Computed values

## Ba₆Se₄S (C2/m)
SOGGA11 results
mixing energy relative to Ba₆S₅ and Ba₆Se₅ in the C2/m structure: 0.928 meV per atom